Simulation summary

SrLaMg4Pt2 in Amm2, no. 38 | r²SCAN | heat of formation -0.69 eV/atom
ordered Mg0.25Zn0.75 in Pmmn, no. 59 | r²SCAN | heat of formation -0.07 eV/atom
MnPd3Al in Cmcm, no. 63 | r²SCAN | heat of formation -0.65 eV/atom
KPuCl5 in C2/c | r2SCAN+rVV10 | heat of formation -2.17 eV/atom
SrCo2Si2 in Fddd, no. 70 | r²SCAN | heat of formation -0.43 eV/atom
Zr2PdCu in P4/mmm, no. 123 | r²SCAN | heat of formation -0.34 eV/atom
La2CuScTe5 in Cmc21, no. 36 | r2SCAN+rVV10 | heat of formation -1.47 eV/atom
Cs2LaCeS4 in P2/m | r2SCAN+rVV10 | heat of formation -2.16 eV/atom
Na2AgMgF6 in P21/c, no. 14 | r²SCAN | heat of formation -2.72 eV/atom
Rb2Mg5Tl3 in I4/mmm, no. 139 | r²SCAN | heat of formation -0.10 eV/atom
Y5RhIn4 in P4/mmm, no. 123 | r²SCAN | heat of formation -0.67 eV/atom
La4AuGe3 in Pmm2, no. 25 | r²SCAN | heat of formation -0.91 eV/atom
C24H24CuN6O14S2 in P-1 | r2SCAN+rVV10 | heat of formation -0.45 eV/atom
Zr6In5Ga in Immm, no. 71 | r²SCAN | heat of formation -0.45 eV/atom
2H-VSe2 | r2SCAN+rVV10 | heat of formation -0.85 eV/atom
Y5Zn4Ga in P4/mmm, no. 123 | r²SCAN | heat of formation -0.45 eV/atom
La2Zn3Ge in Pmm2, no. 25 | r²SCAN | heat of formation -0.57 eV/atom
YNiIrGe2 in I-4m2, no. 119 | r²SCAN | heat of formation -0.73 eV/atom
CsCu2TcBr8 in C2/m, no. 12 | r2SCAN+rVV10 | heat of formation -0.72 eV/atom
Ba2MgAg4Sn3 in P-4m2, no. 115 | r²SCAN | heat of formation -0.40 eV/atom
C8H16N2NiS2 in C2/c | r2SCAN+rVV10 | heat of formation -0.12 eV/atom
Li2(O2)Br2 in C2/m, no. 12 | r2SCAN+rVV10 | heat of formation -1.15 eV/atom
Ca3Co2Ge7 in Cmmm, no. 65 | r²SCAN | heat of formation -0.37 eV/atom
BeInVF6 in P1, no. 1 | r2SCAN+U+rVV10 | heat of formation -2.94 eV/atom